We ran TASK on a Si vacancy with added 4 H near the interface of nitrided SiO2 on 4H-SiC(11-20) (2.2 Å on the 4H-SiC side of interface 1) (remark: one site in one model; shallow levels aren't counted) and found that its equilibrium defect charge for any Fermi-level position in the band gap of 4H-SiC is 0.00 e.